Calculated properties

Q: What does transition-state theory on r2SCAN+rVV10 give for the reaction Hf(NMe2)4 → Hf(NMe2)3* + NMe2* (Hf(NMe2)4 = tetrakis(dimethylamido)hafnium) at a full inhibitor layer of octylphosphonic acid (bound by OctPO3H2 → PC8H18O3* + ½ H2; 5.4 per nm²) on clean W(110) (cell footprint 1.48 nm², gas pressure set to 10 Pa) (remark: not checked against measurements; a surface atom is drawn up, over an unknown barrier; from a constrained structure, not a true saddle; its electronic state is in doubt; the inhibitors move aside, over an unknown barrier; with estimated vibrations)?
A: The log10 of the prefactor of the reaction from the adsorbed state in s⁻¹ at 250 °C is 8.2 and the base-10 logarithm of the unimolecular rate constant from the adsorbed state in s⁻¹ at 250 °C is -139.9.